Within rSCAN, Be5Fe2Al4 in No. 12 ((001)-plane biaxial strain: +2.4%) is found to have a density of states N(E) averaged over approximately E_F ± 0.4 eV of 0.335 states/eV per atom, a strain energy of 12.43 meV/atom and an average in-plane stress (σ_xx + σ_yy)/2 (tensile > 0) of 7.224 GPa.
Within DFT-r2SCAN, Pb4S2SeTe in No. 47 (remark: doubtful) is found to have an electron effective mass m* of 0.18 m₀.
Within DFT (LDA), ordered In0.5Al0.5N in No. 156 (+0.5% strain applied along the [0001] axis) is found to have a strain energy of 0.294 meV/atom and an applied uniaxial stress (σ > 0 for tension) of 1.516 GPa.
Within DFT-PBEsol, YScAl2O6 in No. 164 is found to have a ΔE_f of -3.35 eV atom⁻¹.
Within PET-OMAD-S (machine-learned potential), ordered Ge0.1875Si0.8125 in No. 8 ((001)-plane biaxial strain: -0.8%) is found to have a strain energy of 1.319 meV/atom and an average in-plane stress (σ_xx + σ_yy)/2 (tensile > 0) of -1.280 GPa.
ordered MgS0.4Se0.6 in No. 119 was studied in optB86b-vdW, where its mean atomic volume equals 24.9 A^3/atom.
CoNiCu2 in No. 65 was studied in MACE-MPA-0 (machine-learned potential), where its K_0 equals 158 GPa.
Within DFT-PBEsol, zinc-blende TaN in No. 216 is found to have a density of states N(E) averaged over approximately E_F ± 0.2 eV of 0.614 states/eV per atom and a ⟨v_F⟩ of 3.974 10⁵ m/s.
ordered Sn0.5Si0.5O2 in No. 164 was studied in DFT (LDA), where its mean atomic volume equals 21.6 A^3/atom.
Within DFT (LDA), Al2SbAs in Ima2 is found to have an electron effective mass m* of 0.12 m₀.
Within PBEsol+D3, BAlAsBi in No. 160 (at the lattice parameters of BAlAsSb) is found to have a calculated band gap of 0.31 eV.
Li3Ag in Fm-3m (+2.4% biaxial strain in the (001) plane) was studied in MACE-MPA-0 (machine-learned potential) (remark: without LO-TO splitting), where its maximum zone-center phonon frequency (no LO-TO splitting) equals 336 1/cm.